DFT results

At the ωB97M-V//ωB97X-D3(BJ) level, the gas-phase dissociation SeCl(OiPr)⁺ → SeCl⁺ + OiPr (remark: not checked against measurements; the ion is at best metastable) shows a dissociation energy at 0 K of 3.25 eV.

At the RPBE//rev-vdW-DF2 level, the elementary step CH₃OH* + * → CH₃O* + H* on Rh(211) (remark: not checked against measurements) shows a reaction energy (each species adsorbed separately) of -0.41 eV.

According to GGA-PBEsol, orthorhombic yttrium cobalt carbide (YCoC₂) (Amm2) (r2SCAN-relaxed structure, a < b < c) has a ballistic conductance per area (across the (001) plane) of 0.258 ×10¹⁵ S/m², a ballistic conductance per area (across the (100) plane) of 0.349 ×10¹⁵ S/m², a ballistic conductance per area (across the (010) plane) of 0.258 ×10¹⁵ S/m², a ballistic conductance per area (across the (110) plane) of 0.319 ×10¹⁵ S/m², a ballistic conductance per area (across the (101) plane) of 0.335 ×10¹⁵ S/m² and a ballistic conductance per area (across the (011) plane) of 0.290 ×10¹⁵ S/m².

According to PBE0-D3(BJ)//ωB97X-D3(BJ), the ZrCl₂⁻ + NH₂ channel of dissociative attachment to ZrCl₂(NH₂) in the gas phase (remark: not checked against measurements) has a thermochemical threshold energy at 0 K of 3.18 eV.

According to r2SCAN on HSE06 geometries, As on Si's site next to Ge on Si's site in α-quartz SiO2 (P3221) (charge 0, spin 1/2, about C1 symmetry) (remark: this charge is never the stable one) has a net spin on all the As atoms of 0.36 electrons, a net spin on all the Ge atoms of 0.00 electrons, a net spin on all the O atoms of 0.64 electrons and a net spin on all the Si atoms of 0.01 electrons.

According to r²SCAN, In substituting for Hf near the a-HfO₂/a-InGaZn₄O₇ interface (1.1 Å into the amorphous HfO2 from interface 1, at a site bonded to 7 O, Fermi level at the VBM of amorphous InGaZn4O7, against tetragonal In and hcp Hf) (remark: one site in one model; not checked against measurements) has a formation energy (charge -1) of 7.81 eV.

At the HISS + transition-state theory with a kT/h prefactor level, oxygen vacancy near the a-Al₂O₃/a-InGa₃Zn₂O₈ interface (4.9 Å into the amorphous InGa3Zn2O8 from interface 1, total charge 0, reaction: the O vacancy + H2 → 2 H on its cations) (remark: one path at one site in one model; not checked against measurements) shows a log10 of the zero-point-corrected forward rate per second (at 125 °C) of 3.9, a log10 of the zero-point-corrected forward rate per second (at 400 °C) of 7.8, a log10 of the zero-point-corrected reverse rate per second (at 125 °C) of -2.2 and a log10 of the zero-point-corrected reverse rate per second (at 400 °C) of 4.2.

At the RPBE//r2SCAN+rVV10 level, the reaction Ir* + 3 Hhfac(g) → Ir(hfac)3(g) + 1.5 H2(g) at the added Ir atom (originally bonded to 3 Ir) on adatom on Ir(111) (1.59 nm^2 surface supercell) (remark: not checked against measurements; its electronic state is in doubt) shows an overall reaction energy per atom removed of -0.20 eV.

According to HSE, H added to a threefold-coordinated C atom (bonded to three Si) near the interface of SiO₂ with the polar surfaces of 4H-SiC (distance from interface 2 0.9 Å, within 4H-SiC, (0001̄) C-face in contact with SiO₂) (remark: one site in one model; a lower structure may be missing; this method missed its lab check) has a passivation reaction energy (negative if exothermic) exchanging atoms with H2 molecules (Fermi level at mid-gap of 4H-SiC) of -2.16 eV.

At the transition-state theory on r2SCAN+rVV10 level, the reaction RuO4 → RuO4* (in which the surface's Si-N bond parts) at a full inhibitor layer of acetic acid (bound by AcOH + NH2* → C2H3O2* + NH3; 4.3 per nm²), less one molecule per cell, on a-Si₃N₄ with 4.3 NH₂/nm² and 4.3 NH/nm² (supercell area 1.16 nm², p_gas = 10 Pa) (remark: not checked against measurements; an upper limit; from a constrained structure, not a true saddle; its edge-sharing tetrahedra may be unusually reactive; one patch of a glass that a learned potential made; other bonds change too; the final products' energy is unknown; the slab has a lower form; the true top may be higher; with estimated vibrations) shows a log10 of the net rate per site in s⁻¹, ignoring competing reactions (150 °C) of -12.6, a log10 of the net rate per site in s⁻¹, ignoring competing reactions (250 °C) of -10.1 and a log10 of the net rate per site in s⁻¹, ignoring competing reactions (350 °C) of -8.3.

At the transition-state theory on r2SCAN-D4//PBE0-D3(BJ) with Lindemann falloff level, the gas-phase reaction Si(CH3)3(N(CH3)2) → SiH(CH3)3 + CH3NCH2 (remark: the same calculation in ωB97M-V missed its lab check on main-group rates) shows a log10 of the rate constant in s⁻¹ (300 °C, in 100 Pa of N2) of -16.6.

According to LAK on r2SCAN geometries, an O atom (bonded to 1 In, 1 Ga and 1 Zn; 3.94 Å from the defect) at an O vacancy holding one H (charge +1; as H on metal; the missing O was bonded to 2 In, 1 Ga and 1 Zn; nearest metals In at 2.1 Å, Zn at 2.2 Å, In at 2.2 Å, Ga at 2.5 Å and Zn at 3.0 Å) in amorphous indium gallium zinc oxide with an atomic ratio of In:Ga:Zn = 2:1:1 (remark: such values missed their lab check; a learned potential made the glass) has a quadrupole coupling C_Q of ¹⁷O of 3.16 MHz.

At the binary-encounter-Bethe (BEB) theory on Hartree-Fock orbitals with an ωB97M-V threshold level, gaseous C5F10O (name: perfluoro(3-methyl-2-butanone)) (remark: not checked against measurements) shows an electron energy at the peak of the ionization cross section of 126 eV.

At the optB88-vdW//rev-vdW-DF2 level, the reaction CHC(O)CHC(C)O* + O* → CC(O)CHC(C)O* + OH* on Mo(111) (remark: not checked against measurements) shows a reaction energy (each species adsorbed separately) of 0.79 eV.

According to r²SCAN, an In atom (bonded to 5 O and 1 H; to 6 O without the defect; 1.86 Å from the defect) at interstitial H (charge -1; as H on metal; nearest metals Zn at 1.7 Å, In at 1.9 Å, Zn at 2.6 Å, Zn at 3.4 Å and Ga at 3.4 Å) in amorphous form of InGaZnO₄ (remark: not checked against measurements; a learned potential made the glass; usually not the lowest form at this charge; without the cell's charged background, about 0.2 eV higher per unit of positive charge; with the core hole its sign may differ) has an initial-state In 1s binding-energy shift (relative to its element's mean in the defect-free film) of -0.17 eV and an initial-state In 1s binding-energy shift (relative to the same atom without the defect) of 0.04 eV.

At the vdW-DF2 level, NMe3 adsorbed on TiN(111), with a full layer of O in the places of the next N (molecularly adsorbed at 1.08 per nm²) (remark: not checked against measurements; an idealized termination; a bond of the surface opens) shows an adsorption energy (negative if bound) of -1.57 eV.

At the r2SCAN+rVV10 level, Ta(NtBu)(NEt2)3 adsorbed on hydroxylated monoclinic ZrO2(-111), with 4.5 bridging OH per nm² (molecularly adsorbed at 0.56 per nm²) shows a net Bader charge on the adsorbate of 0.01 e and a vacuum level shift on adsorption of -0.63 eV.

At the r2SCAN+rVV10//rev-vdW-DF2 level, the SiCl₂F* → SiClF* + Cl* step on the Si-terminated IrSi(011) slab (axes b < a < c) (remark: the same calculation in rev-vdW-DF2 missed its lab check) shows an activation barrier from the adsorbed reactant of 0.01 eV.

At the HSE06 on r2SCAN+rVV10 geometries level, a freestanding (110)-oriented film of rocksalt MgO (Fm-3m, 10 cation layers thick) (-2% in-plane biaxial strain, unpassivated) (remark: this method missed its lab check; the k-mesh can miss a band edge) shows an ionisation energy (from the bulk band edge, mean of both faces) of 6.22 eV.

At the r²SCAN level, the point defect Fe_Sc in monoclinic ordered Sc₀.₁₂₅Al₀.₈₇₅N (Cm) (alloy with an ordered atomic arrangement) shows a distance from the Fe atom to its nearest neighbour, N (charge +3) of 1.78 Å, a displacement of the Fe atom from the lattice site (charge +3) of 0.04 Å, a distance from the Fe atom to its nearest neighbour, N (charge -1) of 2.01 Å and a displacement of the Fe atom from the lattice site (charge -1) of 0.07 Å.

According to CCSD(T)//ωB97X-D3(BJ), the splitting of a free PH₂I molecule into neutral PHI and H fragments (remark: not checked against measurements) has a bond dissociation energy at 0 K of 3.25 eV.

According to r2SCAN+rVV10, Pca2₁ Hf₀.₅Zr₀.₅O₂ with 6.25% Sc on cation sites, compensated by vacancies on 1.56% of O sites ((111) film, +1% biaxial strain, Hf₁₅Zr₁₅Sc₂O₆₃ SQS cell, homogeneous polarization switching with polar and spacer layers interchanged) (remark: not checked against measurements) has a switching barrier of 45.6 meV per formula unit, an energy of the reversed state relative to the start, with the dopants left in place of 9.0 meV per formula unit, a spontaneous polarization (half the charge switched along c) of 47.5 μC/cm² and a spontaneous polarization (normal to the film) of 27.3 μC/cm².

According to r2SCAN+rVV10 with HSE06 band edges, the point defect Sb_Zn in zinc blende ZnTe (remark: a charge may not be stable; a further charge may be stable) has a highest stable charge of 2 e and a lowest stable charge of -2 e.

According to r2SCAN+rVV10, layered hexagonal (held flat) AlN with compensating vacancies on 2.08% of the cation sites and compensating vacancies on 2.08% of the N sites (stress-free, Al47N47 cell) has a lattice constant a of 3.298 Å and a lattice constant c of 4.132 Å.

According to PBE0-D3(BJ)/SMD//B3LYP-D4, the aqueous cleavage of the Si-C bond of SiF3-CH(SiH3)2 (a cluster model of SiC or SiCO) by HF (3 further explicit waters, etchant at 1 mol/L, associative path) (remark: this method missed its lab check) has a Gibbs energy barrier at 25 °C (largest rise from the reactants or any minimum reached first) of 148.3 kJ/mol and a log10 of the Eyring rate per bond in s⁻¹ (25 °C, 1 mol/L of etchant) of -13.2.

According to PBE0-D3(BJ)/SMD//B3LYP-D4, the Si(OH)₃-SiH₃ + HO₂⁻ reaction in water (Si–Si bond oxidation, silicon cluster model) (6 extra explicit H2O, [etchant] = 1 M, multistep oxidation pathway) (remark: this method missed its lab check) has a Gibbs energy of the reactant complex relative to the separated reactants (25 °C) of -14.1 kJ/mol, a Gibbs energy of the first transition state relative to the separated reactants (Si-O forms, 25 °C) of 27.6 kJ/mol, a Gibbs energy of the intermediate relative to the separated reactants (adduct, 25 °C) of 7.7 kJ/mol, a Gibbs energy of the second transition state relative to the separated reactants (Si-O forms, Si-Si breaks, O-O breaks and H transfer, 25 °C) of 26.0 kJ/mol and a Gibbs energy of the product complex relative to the separated reactants (25 °C) of -537.7 kJ/mol.

According to r²SCAN, the intrinsic stacking fault on (111) in Ru (Fm-3m) (under 3% tensile strain along the plane's normal, counting the work against that constant stress) (remark: rough) has an expansion normal to the fault of -0.10 Å.

At the HSE06 (partly with r2SCAN force constants) + T-matrix and Boltzmann transport level, As on O's site in beta-Ga2O3 (C2/m) (threefold (two tetrahedral Ga neighbors) O site, charge -1, As relaxed off the site, no free-carrier scattering, averaged over directions) (remark: the same calculation in r2SCAN missed its lab check on dopants that give free carriers; the defect's scattering is probably a little low) shows a threshold defect concentration (lowering the lattice thermal conductivity at 300 K by 10%) of 2.9e+19 cm⁻³ and a threshold defect concentration (lowering the lattice thermal conductivity at 300 K by 50%) of 4.8e+20 cm⁻³.

At the r2SCAN-D4//ωB97X-D3(BJ) level, the gas-phase dissociative ionization e⁻ + Zn(NHMe) → Zn⁺ + NHMe + 2 e⁻ (remark: not checked against measurements) shows a thermochemical threshold energy at 0 K of 10.15 eV.

According to r2SCAN+rVV10, wurtzite Al0.67Sc0.33N with Be on 8.33% of the cation sites and O on 8.33% of the anion sites (stress-free, one quasi-random Al28Sc16Be4N44O4 cell, single domain) (remark: this method missed its lab check; functionals disagree widely) has a piezoelectric constant d33,f of a clamped film (along c) of 13.19 pm/V.

At the r2SCAN+rVV10 level, the reaction Ga* + 3 F* + Al(CH3)3(g) → Ga vacancy + GaF2(CH3)(g) + AlF(CH3)2(g) at a top Ga atom (originally bonded to 5 F) on GaF₃ in amorphous form (1.39 nm^2 surface supercell) (remark: this method missed its lab check on which materials etch; one site of one small amorphous model) shows an overall reaction energy per atom removed of 1.49 eV.

According to r2SCAN+rVV10, the etch step (*Si)2(*SiH)GeH + F2(g) → (*Si)(*SiH)GeHF + *SiF (F2 breaking the Ge-Si back bond) on Si₀.₅Ge₀.₅(100)-(2×1) slab with every dimer atom bonded to a single H (Ge site, starting bonds (Å): H 1.54, Si 2.40, Si 2.41, Si 2.44, cell 1.22 nm²) (remark: not checked against measurements; one random arrangement of the alloy) has a reaction energy (from the separated reactants to the product) of -6.15 eV.